Calculated properties

Within r²SCAN, a (0 0 1) slab of monoclinic BaTiS4 [C2/c, monoclinic] (13.9 Å thin film) is found to have an ionization potential (IP) of 5.44 eV. The (110) surface of ScHfCoZn [P4mm] (6.7 Å film) was studied in PBEsol+DMFT, where its highest long-lived on-site d-electron moment in the paramagnetic (PM) phase equals 0.294 Bohr magnetons, its largest instantaneous d-shell moment m_inst equals 1.500 Bohr magnetons and its quasiparticle mass renormalization equals 1.128.